DFT results

At the vdW-DF level, a two-dimensional (2D) nanosheet of Mo1 S4 W1 (+3% in-plane uniaxial strain perpendicular to the shortest lattice vector, other dimensions fixed) shows an E_vac − E_VBM of 5.8 eV.
At the PBE+D3 level, a two-dimensional (2D) nanosheet of arsenic (remark: doubtful: it relaxed to a cell whose proportions differ from the given one's by over 8%) shows an E_vac − E_VBM of 4.5 eV.
At the PBE level, a two-dimensional (2D) nanosheet of Hf3 S8 Zr1 shows an E_vac − E_VBM of 6.4 eV.
At the HSE06@PBE level, a two-dimensional (2D) nanosheet of Bi1 Sb1 Te3 (isotropic in-plane strain of +3%) shows an E_vac − E_VBM of 5.5 eV.
According to PBEsol, a two-dimensional (2D) nanosheet of bismuth telluride has an E_vac − E_VBM of 5.4 eV.
According to r2SCAN+rVV10, a two-dimensional (2D) nanosheet of S3 Se1 Zr2 (at the lattice parameters of Sn2S3Se) has an E_vac − E_VBM of 6.5 eV.
At the PBEsol level, a two-dimensional (2D) nanosheet of Pt1 S2 Se2 Zr1 (remark: doubtful) shows an E_vac − E_VBM of 5.8 eV.
At the HSE06@PBE level, a two-dimensional (2D) nanosheet of Pb1 S2 Sn1 (isotropic in-plane strain of +0.75%) (remark: doubtful) shows an E_vac − E_VBM of 5.2 eV.